Computed values

vdW-DF3-opt2 run on Zn2In3 intermetallic (P4/mbm), (100) surface, 7.2 Å slab (remark: doubtful: it includes the strain energy of another functional's geometry) finished: surface energy σ = 0.5 J m-2
HSE06 run on TiFeCuAl intermetallic (F-43m), (110) surface, 16.6 Å slab (remark: doubtful: it includes the strain energy of another functional's geometry) finished: surface energy σ = 2.1 J m-2
BEEF-vdW run on Ti2RuAu (P4/mmm), (110) surface, 6.4 Å film (remark: doubtful: it includes the strain energy of another functional's geometry) finished: surface energy σ = 1.7 J m-2
PET-OMAD-S (machine-learned potential) run on lanthanum yttrium sulfide (LaYS3) (P2_1/m), (001) surface, 15.6 Å slab finished: surface energy σ = 0.3 J m-2
LDA run on V4AlC2P (P-6m2), (11-20) surface, 4.4 Å slab (remark: doubtful: it includes the strain energy of another functional's geometry) finished: surface energy σ = 3.1 J m-2
PET-OMat-S (machine-learned potential) run on MgScGa intermetallic (Pnma), (010) surface, 8.7 Å slab finished: surface energy σ = 1.2 J m-2
rMS-RPBEl run on barium strontium chloride (BaSrCl4) (R-3m), (11-20) surface, 5.0 Å slab (remark: doubtful: it includes the strain energy of another functional's geometry) finished: surface energy σ = 0.1 J m-2
PET-OMat-S (machine-learned potential) run on Sc2MnRh3 intermetallic (P-3m1), (10-10) surface, 11.5 Å slab finished: surface energy σ = 1.8 J m-2
r²SCAN+rVV10 run on Sc3RuAl3Sn2 intermetallic (P-62m), (10-10) surface, 18.0 Å slab finished: surface energy σ = 1.4 J m-2
MACE-MPA-0 (machine-learned potential) run on Al2V2O7 (C2/c), (001) surface, 9.7 Å film finished: surface energy σ = 0.8 J m-2
PET-OMAD-S (machine-learned potential) run on ScAuAgGa intermetallic (F-43m), (110) surface, 4.6 Å slab finished: surface energy σ = 1.1 J m-2
PBEsol run on Al5NAs4 (Cm), (010) surface, 7.7 Å film finished: surface energy σ = 0.7 J m-2
PBEsol+D3(BJ) run on Ga2PSb (I-42d), (110) surface, 8.2 Å slab (remark: doubtful: it includes the strain energy of another functional's geometry) finished: surface energy σ = 1.0 J m-2
BLYP run on CrMo2CN2 (P-6m2), (11-20) surface, 8.5 Å slab (remark: doubtful: it includes the strain energy of another functional's geometry) finished: surface energy σ = 2.0 J m-2
r2SCAN run on Ba2CaS3 (Immm), (100) surface, 6.4 Å film finished: surface energy σ = 0.9 J m-2
r2SCAN run on Y5RhPd4 (P4/mmm), (110) surface, 4.9 Å film finished: surface energy σ = 1.1 J m-2
HSE06 run on BaLaFeO4 (I4mm), (100) surface, 5.6 Å film (remark: doubtful: it includes the strain energy of another functional's geometry) finished: surface energy σ = 0.9 J m-2
LDA run on Cd4S3Te (Cm), (010) surface, 10.6 Å slab (remark: doubtful: it includes the strain energy of another functional's geometry) finished: surface energy σ = 0.4 J m-2
SG4 run on Ti (P6/mmm), (10-11) surface, 6.8 Å slab (remark: doubtful: it includes the strain energy of another functional's geometry) finished: surface energy σ = 2.3 J m-2 [observed: Ti (phase not stated): mean surface energy 1.7 J/m² (high temperature, printed temperature unit doubtful)]
PBEsol run on Ta2NbW3Mo6 (Immm), (001) surface, 13.4 Å film finished: surface energy σ = 3.2 J m-2
HSE06 run on zirconium rhodium germanide (ZrRh3Ge2) (P6_3/mmc), (10-10) surface, 7.3 Å slab (remark: doubtful: it includes the strain energy of another functional's geometry) finished: surface energy σ = 2.1 J m-2
PBEsol+U run on CmCl3 (P6_3/m), (10-10) surface, 19.1 Å slab (remark: doubtful: it includes the strain energy of another functional's geometry) finished: surface energy σ = 0.1 J m-2
r²SCAN+rVV10 run on Ni5As (C2/m), (110) surface, 4.1 Å film finished: surface energy σ = 2.0 J m-2
r²SCAN+SOC run on Ba5ZnIn2 intermetallic (Pbam), (010) surface, 7.1 Å slab (remark: doubtful: it includes the strain energy of another functional's geometry) finished: surface energy σ = 0.3 J m-2